Calculated properties

[LAK on r2SCAN geometries] a-InGaZnO (In:Ga:Zn = 1:3:2), O atom (bonded to 3 Ga; 2.85 Å from the defect) at an O vacancy holding one H (charge -1; as H on metal; the missing O was bonded to 3 Ga; nearest metals Ga at 1.4 Å, In at 2.1 Å, Zn at 2.4 Å, Ga at 3.3 Å and Ga at 3.4 Å) (remark: such values missed their lab check; a learned potential made the glass; metals trap two of the electrons, and in HSE06 such forms are almost never as stable as charge +1): quadrupole coupling C_Q of ¹⁷O = 5.19 MHz
[HISS] monoclinic hafnium oxide (space group P2_1/c), F_O-H_i complex, 3-fold Hf-coordinated O site, mean distance 2.08 Å, total magnetic moment 0 μB for q = +2 and 1 μB for q = +1 (remark: one charge is never the lowest (negative U); the pair isn't bound at some charges; the host also self-traps holes; such values missed their lab check): emission width at 0 K (hole capture at charge +1) = 0.56 eV
[HSE06+D3(BJ)//r2SCAN+rVV10] a 6-atom Sn cluster on monolayer WSe2, lowest form found, unreacted with the surface (remark: the same calculation in r2SCAN+rVV10 missed its lab check): binding energy per atom against isolated adatoms (positive if bound) = 1.67 eV, binding energy per atom against free atoms (positive if bound) = 2.87 eV, energy to split into adsorbed clusters of 4 and 2 atoms = 2.44 eV
[r2SCAN+rVV10] bare Si(100), with buckled dimers (p(2×2)), O atom (bonded to C, and to Si of the surface) of intact adsorbed acetone, coverage 0.85 per nm²: bond length O-C = 1.47 Å, bond length O-Si (to the surface) = 1.69 Å, height above the adsorbate-free surface's top heavy atom = 1.3 Å
[ωB97M-V//ωB97X-D3(BJ)] gas-phase dissociative ionization e⁻ + MoCp(OH)2 → Mo(OH)2 + Cp⁺ + 2 e⁻ (remark: not checked against measurements; a ground state's spin is unsure): thermochemical threshold energy at 0 K = 11.92 eV
[HSE06] Pt-for-S substitution in a freestanding 1T-phase PtS2 monolayer: most stable charge with Fermi level in mid gap = 0.00 e, only stable charge = 0.00 e
[rev-vdW-DF2] CC(CF3)O adsorbed on the Rh(211) surface: shortest bond from adsorbate C to surface Rh = 1.99 Å, shortest bond from adsorbate O to surface Rh = 2.08 Å, longest C-C bond length within the adsorbate = 1.53 Å, C-O bond length within the adsorbate = 1.34 Å, longest C-F bond length within the adsorbate = 1.36 Å
[r2SCAN] wurtzite AlN alloyed with In at 33.3% of the cation sites, (0001) film, ε_xx = ε_yy = -3%, single SQS cell (Al32In16N48), single ferroelectric domain (remark: not checked against measurements): elastic constant C11 = 368 GPa, elastic constant C12 = 164 GPa, elastic constant C13 = 111 GPa, elastic constant C33 = 399 GPa, elastic constant C44 = 80 GPa
[rev-vdW-DF2] (101)-oriented alpha-cristobalite SiO2 with 4.9 surface NH2 sites per nm², band of the rock of CH2 bonded to C and N (mixed with the rock of CH3 bonded to C; the lower in wavenumber of 2 such; one mode per cell) at the reacting site after the step N-H* + Hf(NEtMe)4 → N-Hf(NEtMe)3* + HNEtMe, A_cell = 1.6 nm² (remark: such values missed their lab check in r2SCAN+rVV10; one of several forms of this termination; the product may have lower forms): harmonic wavenumber = 787 cm-1
[r2SCAN] a-InGaZnO (In:Ga:Zn = 2:1:1), O vacancy (charge +1; the missing O was bonded to 3 In; nearest metals In at 1.8 Å, In at 2.1 Å, In at 2.3 Å, In at 3.1 Å and Ga at 3.3 Å) (remark: not checked against measurements; a learned potential made the glass; it may ionize in a larger cell; this form is never the stable one in HSE06): standard deviation of the whole ESR pattern from In, Ga and H hyperfine splittings = 333.8 mT, standard deviation of the whole ESR pattern from In, Ga and H hyperfine splittings (without the nucleus that adds most) = 82.6 mT, participation ratio of the spin (as a share of a cell of about 170 atoms) = 0.067
[HSE06] Hf0.5Zr0.5O2/SiO2 gate stack on Si(001), Zr atom (bonded to 6 O at 2.01 to 2.48 Å; 4.8 Å into the amorphous Hf0.5Zr0.5O2 from the SiO2/Hf0.5Zr0.5O2 interface nearest the channel's upper face) in a stack (remark: one small model of the interface): intrinsic-atomic-orbital (IAO) charge of Zr (ground state) = 1.64 e
[HSE06] monoclinic zirconia, In_Zr, minimum-energy configuration at every charge state (remark: not checked against measurements): relaxation volume (charge -1, Fermi level at the valence band top) = 2.8 Å³, relaxation volume (charge -1, Fermi level at the conduction band bottom) = 3.4 Å³, slope of the formation energy with tensile biaxial strain in the (001) plane (charge -1, Fermi level at the valence band top) = -74 meV/%, slope of the formation energy with tensile strain under uniaxial stress along [100] (charge -1, Fermi level at the valence band top) = -47 meV/%
[r2SCAN] zincblende GeSi (space group F-43m), Hf_Ge: distance from the Hf atom to its nearest neighbour, Si (charge 0) = 2.51 Å, displacement of the Hf atom from the lattice site (charge 0) = 0.93 Å
[detailed balance with unit sticking on rev-vdW-DF2] NH3 adsorbed on the Ru(10-15) surface (remark: this method missed its lab check on binding energies): log10 of the desorption rate constant in s⁻¹ (200 °C) = 1.7, log10 of the desorption rate constant in s⁻¹ (300 °C) = 4.0, log10 of the desorption rate constant in s⁻¹ (400 °C) = 5.6
[rev-vdW-DF2] reaction CCHCHC* → CHCHC* + C* on Mo/Si-terminated tetragonal MoSi2(110) (remark: the surface itself rearranges; a much lower path may exist): C-C distance in the transition state (breaking bond) = 1.96 Å, magnitude of the transition state's imaginary frequency (rigid slab) = 325 cm-1, net Bader charge on the adsorbate in the transition state = -4.04 e, zero-point correction to the forward barrier = -0.10 eV
[scalar-relativistic CCSD(T)] an isolated pair of neutral Ag and Lu atoms, lowest electronic state found, relative to the separate atoms (remark: not checked against measurements): interaction energy (2.4 Å apart) = -1.701 eV
[LAK on r2SCAN geometries] amorphous InGaZnO4 quenched at 3 K/ps, Zn atom (with a share of the trapped electrons; neighbours O at 2.01, 2.07 and 2.07 Å; nearest metal Ga at 2.40 Å; 1.41 Å from the defect) at an O vacancy holding one H (charge -1; as H on metal; the missing O was bonded to 2 In and 1 Zn; nearest metals Zn at 1.4 Å, Ga at 1.5 Å, In at 2.4 Å, Zn at 2.9 Å and Zn at 3.5 Å) (remark: such values missed their lab check; a learned potential made the glass; metals trap two of the electrons, and in HSE06 such forms are almost never as stable as charge +1): quadrupole coupling C_Q of ⁶⁷Zn = -25.3 MHz, field-gradient asymmetry η = 0.51
[r2SCAN+rVV10 on rescaled PBEsol geometries] Cu (space group Fm-3m), B step (close-packed, with a triangular microfacet) on the (111) surface, unreconstructed, one layer high, from the vicinal (331) surface with terraces 5.1 Å wide (remark: this method missed its lab check): step formation energy per period = 328 meV, step formation energy per length = 129.9 meV/Å
[ωB97X-D3(BJ)] gaseous GeOBr2⁺, doublet, cation of: dibromooxogermanium: harmonic wavenumber (mode 1 of 6 in ascending order) = 98 cm-1, harmonic wavenumber (mode 2 of 6 in ascending order) = 150 cm-1, harmonic wavenumber (mode 3 of 6 in ascending order) = 150 cm-1, harmonic wavenumber (mode 4 of 6 in ascending order) = 314 cm-1, harmonic wavenumber (mode 5 of 6 in ascending order) = 440 cm-1, harmonic wavenumber (mode 6 of 6 in ascending order) = 784 cm-1
[r2SCAN] β-gallium oxide, Pt_Ga, minimum-energy configuration at every charge state (remark: the supercell may bias an open shell's anisotropy; not checked against measurements): lowest principal value of the elastic dipole (positive if it expands the crystal) (charge 0) = 4.7 eV, middle principal value of the elastic dipole (positive if it expands the crystal) (charge 0) = 5.8 eV, highest principal value of the elastic dipole (positive if it expands the crystal) (charge 0) = 12.0 eV
[RPBE//rev-vdW-DF2] reaction Cu(P(CH3)3)(acac)* + H* → Cu(P(CH3)3)* + Hacac* on Al-terminated θ-CuAl2(001), Hacac: acetylacetone (enol), acac: acetylacetonate (remark: this method puts whole depositions too far uphill; a bond is so stretched that an adsorbate may be little more than its pieces): reaction energy (each species adsorbed separately) = -0.11 eV
[HISS] N dangling bond (backed by three Ga) with added H near the interface of Al2O3 on GaN(0001), 1.3 Å inside GaN from interface 2, Al2O3/GaN on the (000-1) N face (remark: one site in one model; a lower structure may be missing; not checked against measurements): passivation reaction energy (negative if exothermic) exchanging atoms with H2 molecules (Fermi level at mid-gap of GaN) = -2.51 eV
[optB88-vdW//r2SCAN+rVV10] bare TiN(100), reaction Mo(PhEt)2 → C16H19Mo* + H* (by C-H scission, on the surface's metal atoms; Mo(PhEt)2 = bis(ethylbenzene)molybdenum) at a full inhibitor layer of acetylacetone (enol) (bound by Hacac → C5H7O2* + ½ H2; 3.4 per nm²), less one molecule per cell,, 1.78 nm² cell (remark: not checked against measurements; a product has no bond to the surface, and might desorb; its electronic state is in doubt): reaction energy (from the separated reactants to the adsorbed products) = 0.63 eV
[rev-vdW-DF2//PBE0-D3(BJ)] gas-phase reaction Si2Cl6 → 2 SiCl3 (remark: not checked against measurements): reaction enthalpy at 298 K = 286.1 kJ/mol
[r2SCAN+rVV10] wurtzite ZnO with Sr on 25% of the cation sites, stress-free, one quasi-random Zn36Sr12O48 cell, single domain: clamped-ion piezoelectric constant e33 = -0.55 C/m², internal-strain part of the piezoelectric constant e33 = 1.92 C/m², clamped-ion elastic constant C33 = 248 GPa
[BEEF-vdW on rev-vdW-DF2 geometries] adsorbate-free W(110) surface, ordered monolayer of the thiol C8H18S (R-SH → RS* + ½ H2, R = octyl), molecules packed at 4.04 per nm², 2 to a cell (remark: not checked against measurements): reaction energy per molecule (from the uncoated surface and the gas, negative if favourable) = -2.58 eV, work function of the uncoated surface = 5.07 eV
[ωB97X-D3(BJ)] gaseous SiCl3(NHMe)⁻, doublet, anion of: trichloro(methylamino)silane: zero-point energy = 1.610 eV
[ωB97M-V/SMD//B3LYP-D4] aqueous Si–O scission in a Si(OH)2F-OSiH3 cluster used to model SiO2 (H2O as the attacking species, F⁻ as the assisting anion), microsolvated by 3 extra waters, 1 mol/L etchant, associative route (remark: this method missed its lab check): gas-phase electronic part of the Gibbs energy barrier at 25 °C = -28.4 kJ/mol, continuum solvation part of the Gibbs energy barrier at 25 °C = 6.0 kJ/mol, zero-point part of the Gibbs energy barrier at 25 °C = 4.2 kJ/mol, thermal enthalpy part of the Gibbs energy barrier at 25 °C = -2.9 kJ/mol, entropic (-TΔS) part of the Gibbs energy barrier at 25 °C = 60.3 kJ/mol
[r2SCAN+rVV10 on rescaled rev-vdW-DF2 geometries] B in place of one Mo atom 4.4 Å below the Mo(110) surface (remark: the same calculation in rev-vdW-DF2 missed its lab check on pure metals): substitution energy (B taken from gaseous BH3 minus 3/2 H2, Mo returned to solid Mo) = 1.04 eV
[HSE06] H on O's site in a stack of amorphous Al2O3 between Mo(110) electrodes with 6.2 more O per nm², 1.0 Å from the electrode's outer plane at interface 1, at a site bonded to 1 Al + 3 Mo, 8.9×10¹³ per cm² (remark: one site in one model; only its sign was checked against measurements): shift of the electron barrier (positive if the effective work function rises) = -0.04 eV
[r2SCAN] Zn-Hf co-doped wurtzite AlN with 16.7% Zn and 16.7% Hf on the cation sites, (0001) film, in-plane biaxial strain -2%, a single quasi-random Al32Zn8Hf8N48 configuration (remark: the same calculation in r2SCAN+rVV10 missed its lab check): electromechanical coupling kt² = 6.7 %
[PBEsol] indium antimonide (space group F-43m), under uniaxial tension along [111], all other stress components relaxed (remark: the same calculation in r2SCAN missed its lab check): ideal tensile strength (first peak of the true stress) = 8.19 GPa